Computed values

1. LaGaSe<sub>2</sub> (Pm), tellurium atom occupying a selenium lattice site (next to 1 Ga), with 12.5% tellurium: SCAN calculated largest E<sub>g</sub> near the Fermi energy 0.819 eV, calculated energy gap between occupied and unoccupied states 0.819 eV
2. Hf<sub>4</sub>AuGaN<sub>2</sub> (P-6m2): PBEsol (remark: without LO-TO splitting) highest phonon wavenumber at q = 0 (without LO–TO splitting) 537 cm-1
3. WMo2O8 (P-3m1), sheet, 2 layers: LDA work function Φ 6.1 eV
4. Ag<sub>5</sub>Bi<sub>2</sub>O<sub>6</sub> (P-31m), copper atom occupying a silver lattice site (3-fold site), sublattice concentration 1/15: rev-vdW-DF2 DOS near E<sub>F</sub> (about ±0.4 eV) 0.333 states/eV per atom, net μ<sub>spin</sub> per cell 0.003 μ_B, max. atomic spin moment m<sub>s</sub> 0.001 μ_B
5. LaSnO (P4/nmm): HSEsol DOS near E<sub>F</sub> (about ±0.2 eV) 0.197 states/eV per atom
6. FeRh<sub>2</sub>Co (100) (I-4m2), 7.3 Å thick layer: PBEsol work function Φ 4.8 eV
7. Sc<sub>4</sub>AgGa<sub>2</sub>Al (R-3m), neutral vacancy on the silver sublattice, supercell of 32 atoms: r²SCAN mean radial displacement of the defect's first coordination shell (positive outward) -0.086 angstrom, maximum host-atom displacement 0.100 angstrom
8. Fr2CdSe2 (Ibam), neutral H interstitial, 30-atom cell, from the pure elements: PBEsol formation energy 2.0 eV